Simulation summary

Q: What does HSE give for Ga2V4S7 in R3m?
A: The calculated direct gap Eg^dir is 1.53 eV.

Q: What does HSE give for manganese sulfide in R-3m?
A: The calculated direct gap Eg^dir is 3.18 eV.

Q: What does r²SCAN give for ZnGeF4 in P21/c?
A: The calculated direct gap Eg^dir is 4.84 eV.

Q: What does r²SCAN give for BaLaSn2N3 in C2/m?
A: The calculated direct gap Eg^dir is 1.37 eV.